Calculated properties

r2SCAN gives LaMgRh (Pnma) an elastic constant (C11) of 84.0 GPa, an elastic constant (C12) of 62.7 GPa, an elastic constant (C13) of 53.4 GPa, an elastic constant (C22) of 102 GPa, an elastic constant (C23) of 61.6 GPa and an elastic constant (C33) of 101 GPa. r2SCAN gives Hf2CoCu (P2_1/m) an elastic constant (C46) of -4.3 GPa. r²SCAN+rVV10 gives PdSnS4 (P2/m) an elastic constant (C44) of 9.3 GPa, an elastic constant (C55) of 14.9 GPa, an elastic constant (C66) of 56.2 GPa, an elastic constant (C15) of 7.4 GPa, an elastic constant (C25) of -6.6 GPa and an elastic constant (C35) of 1.1 GPa. r2SCAN gives MgInGaS4 (I-4) an elastic constant (C11) of 53.3 GPa, an elastic constant (C12) of 31.9 GPa, an elastic constant (C13) of 30.0 GPa, an elastic constant (C33) of 56.8 GPa, an elastic constant (C44) of 29.6 GPa and an elastic constant (C66) of 31.9 GPa.